Simulation summary

formula	space group	method	remark	result
Ir3Fe	No. 221	GGA-PBE	not the ground state	volume 14.0 Å³ per atom
In6Mn3La	No. 11	GGA-PBE	-	lattice constant a 7.826 Å; lattice constant b 4.513 Å; lattice constant c 12.73 Å; β of the conventional cell 90.70 °